lithium hexahydridoplatinate(IV) (Fm-3m) was studied in r²SCAN, where its frequency ω of the strongest infrared-active mode equals 1888 1/cm, its I_IR of the strongest band equals 3994 km/mol, its combined IR intensity of all vibrational modes equals 5308 km/mol and its highest polar LO phonon frequency equals 1950 1/cm.
Within r²SCAN, LaMn2SiN (Cmcm) (at 300 K) is found to have an a-axis phonon thermal conductivity κ_ph of 11 W/m·K, a phonon thermal conductivity along b of 9.6 W/m·K and a c-axis lattice thermal conductivity of 11 W/m·K.
Within r²SCAN, BiZrTaO6 (P-31c) is found to have a Bi-projected ⟨ω_ph⟩ of 79 1/cm, a Zr-projected ⟨ω_ph⟩ of 219 1/cm, a Ta-projected ⟨ω_ph⟩ of 167 1/cm and an O-projected ⟨ω_ph⟩ of 415 1/cm.
the chromium rhodium telluride CrRh2Te4 (C2/m) was studied in GGA-PBEsol, where its Drude plasma frequency for carriers of each spin separately equals 1.7 eV, its N(E_F) per spin equals 0.26 per eV per atom, its electron-phonon coupling strength for carriers of either spin equals 0.42 and its λ_tr (each spin) equals 0.42.